Simulation summary

Within one-shot HSE06 on r2SCAN+rVV10 orbitals and geometries, an m-HfO2 (-111) slab in vacuum (P21/c, 6 cation layers) (with 2 H2O taken up on each face, doped with 1 Si for Hf per 44 Å² cell, dopants in the second cation layer) (remark: not checked against measurements) is found to have a solution energy (taking up α-cristobalite and giving off monoclinic HfO2) of 1.990 eV per Si.
an m-ZrO2 (-111) slab in vacuum (P21/c, 6 cation layers) (with 2 H2O taken up on each face, doped with 1 Si for Zr per 44 Å² cell, dopants in the outermost cation layer) was studied in r2SCAN on r2SCAN+rVV10 geometries (remark: not checked against measurements; includes a lasting rearrangement of the host), where its solution energy (taking up α-cristobalite and giving off monoclinic ZrO2) equals 0.837 eV per Si.